a-In-Ga-O (cation ratio In:Ga = 1:5), O atom (neighbours Ga at 1.87 Å (which has 4 O), Ga at 1.93 Å (4 O), Ga at 1.95 Å (5 O); 2.26 Å from the defect) at an O vacancy (charge 0; the missing O was bonded to 1 In and 2 Ga; nearest metals Ga at 1.6 Å, Ga at 2.1 Å, In at 2.2 Å, Ga at 3.0 Å and Ga at 3.3 Å) by LAK ΔSCF on r2SCAN geometries (remark: not checked against measurements; a learned potential made the glass) → ΔBE(O 1s) relative to the O mean in the defect-free film 0.38 eV
bare β-Mo2N(001), ordered monolayer of the thiol C12H26S (R-SH → RS* + ½ H2, R = dodecyl) by r2SCAN+rVV10 on rev-vdW-DF2 geometries (remark: this kind of calculation missed its lab check; r2SCAN+rVV10's magnetism here may be an artefact) → most favorable packing density by energy per molecule (3.69 or 5.54) 3.69 molecules/nm²
rock-salt-structured CaO with Ca-site Zn substitution (1 in 16 f.u.), space group I4mm, zero stress by r2SCAN+rVV10 (remark: not checked against measurements; functionals give different space groups) → effective CN of Zn atoms 6, maximum Zn displacement from the ideal position 0.02 angstrom, maximum O displacement from the ideal position 0.07 angstrom
perovskite BaTiO₃ supercell of 8 formula units with 1 Ti replaced by In and 1 H added interstitially, minimum-energy configuration among those sampled, fully optimized, P1 symmetry, a ≤ b ≤ c in pseudocubic notation by LDA (remark: the same calculation in PBEsol on the r2SCAN+rVV10 structure missed its lab check) → optical relative permittivity parallel to a 5.83, high-frequency dielectric constant along b 5.61, optical dielectric constant along the c axis 5.53
a-In-Ga-O (cation ratio In:Ga = 2:1), Ga atom (bonded to 5 O; 3.38 Å from the defect) at interstitial H (charge -1; as a hydroxyl; nearest metals In at 2.1 Å, In at 2.4 Å, In at 2.4 Å, In at 2.7 Å and In at 2.8 Å) by HSE06 on r2SCAN geometries (remark: such values missed their lab check; a learned potential made the glass; the structure isn't a minimum in HSE06; it may ionize in a larger cell; metals trap two of the electrons, and in HSE06 such forms are almost never as stable as charge +1) → ⁷¹Ga C_Q -18.4 MHz
intermediate in the gas-phase ligand-exchange reaction TaI₅ + Al(N(CH₃)₂)3 → Ta(N(CH₃)₂)I4 + Al(N(CH₃)₂)2I, singlet, with both the reactant and the product bonds by ωB97M-V//ωB97X-D3(BJ) (remark: not checked against measurements) → enthalpy change from the free reactants at 298 K -123.9 kJ/mol
loss of one H atom from adsorbed SiH(CH₃)₃ to the Ru(0001) surface, leaving Si(CH₃)₃* and H*, at an oxygen precoverage of 9.8 atoms per nm², lateral cell area: 1.02 nm² by optB88-vdW//rev-vdW-DF2 (remark: the same calculation in rev-vdW-DF2 missed its lab check on clean surfaces' barriers; any barrier to entering the layer is left out) → apparent activation barrier, referenced to the gas-phase reactant -1.09 eV
(100) silicon with a 2×1 dimer reconstruction and every dimer atom singly H-terminated, etch step (*Si)2(*SiH)SiH + H(g) → (*Si)2SiH2 + *SiH• (H• breaking the Si-Si dimer bond; biaxially strained by +2%), 1.23 nm² slab model by r2SCAN+rVV10 (remark: its k-points omit Γ, so the gap may be too wide) → highest occupied level of the slab relative to the vacuum level before reaction -5.44 eV, lowest unoccupied level of the slab relative to the vacuum level before reaction -3.79 eV
amorphous In-Ga-Zn-O (In:Ga:Zn = 3:1:1), O atom (bonded to 2 In and 1 Zn; 3.82 Å from the defect) at an O vacancy (charge 0; the missing O was bonded to 3 In and 1 Zn; nearest metals In at 2.0 Å, In at 2.1 Å, Zn at 2.5 Å, In at 2.7 Å and Zn at 2.9 Å) by HSE06 on r2SCAN geometries (remark: such values missed their lab check; a learned potential made the glass; it may ionize in a larger cell) → ¹⁷O QCC (C_Q) 6.29 MHz
β-Si₃N₄(0001) surface without terminating groups, etch step *Si + *NH2 + HBr(g) → *Si-Br + NH3(g) (HBr turning NH2 into NH3; once the site has reacted with 2 HBr), 1.50 nm² slab model by r2SCAN+rVV10 (remark: not checked against measurements; a ligand bridges two atoms, which the equation doesn't show; includes a rearrangement after desorption; the surface is metastable, as it has a lower form) → energy required to desorb the volatile reaction product 2.08 eV
pristine Co(0001), Co atom (bonded to 2 C, and to 4 Co of the surface) of intact adsorbed CoCp2, adsorption density 1.19 nm⁻² by r2SCAN ΔSCF on r2SCAN+rVV10 geometries (remark: its lab check passed, but had no case like this; partly dissociated, with a bond stretched by over 18%; its calibration, in a metal, may not carry over; at best metastable, as a reacted form is lower; about the mean of a spin-split line; less sure for a transition metal in a compound) → Co 2p3/2 binding energy (referenced to the Fermi level, calibrated to one measured line) 777.95 eV
amorphous In-Ga-Zn-O (In:Ga:Zn = 5:1:6), O atom (bonded to 1 In and 3 Zn; 3.67 Å from the defect) (the higher in coupling of 2 such) at interstitial H (charge +1; as a hydroxyl; nearest metals Zn at 2.2 Å, In at 2.5 Å, Zn at 2.5 Å, In at 2.5 Å and In at 2.6 Å) by r2SCAN (remark: such values missed their lab check; a learned potential made the glass) → ¹⁷O QCC (C_Q) 1.71 MHz, asymmetry parameter η of the electric field gradient tensor 0.39
a-Ga-Zn-O (cation ratio Ga:Zn = 2:1), O atom (neighbours Ga at 1.85 Å (which has 4 O), Ga at 1.87 Å (5 O), Zn at 1.98 Å (4 O); 3.85 Å from the defect) at interstitial H (charge -1; as H on metal; nearest metals Ga at 1.6 Å, Ga at 2.0 Å, Ga at 2.5 Å, Ga at 3.1 Å and Zn at 3.4 Å) by r2SCAN ΔSCF (remark: not checked against measurements; a learned potential made the glass; usually not the lowest form at this charge; without the cell's charged background, about 0.2 eV higher per unit of positive charge) → ΔBE(O 1s) relative to the O mean in the defect-free film -0.34 eV
a regular O atom near the interface of SiO2 on 4H-SiC(1-100), 1.1 Å into the amorphous SiO2 from interface 1, total charge +1, reaction: H in a bond of the channel → H on the interface's O by r2SCAN + harmonic transition-state theory (remark: one path at one site in one model; only H's modes are counted; no tunnelling; not checked against measurements) → forward-rate isotope ratio, H over D, at T = 125 °C 2.7, forward-rate isotope ratio, H over D, at T = 400 °C 1.9, reverse-rate isotope ratio, H over D, at T = 125 °C 3.4, reverse-rate isotope ratio, H over D, at T = 400 °C 2.1
Si(OEt)4 adsorbed on hydroxylated bixbyite In2O3(111), with 3.4 bridging OH per nm², 0.56 intact molecules per nm² by rev-vdW-DF2//r2SCAN+rVV10 (remark: not checked against measurements) → E_ads (negative for stable adsorption) -1.40 eV
InAlP₂ [P4̄m2], Mo incorporated on the Al sublattice (Mo_Al) by DD-RSH-CAM (remark: less sure for a partly filled d or f shell) → ε(0/+1) − Ev 1.14 eV, Ec − ε(0/+1) 1.24 eV, ε(−1/0) − Ev 1.72 eV, Ec − ε(−1/0) 0.66 eV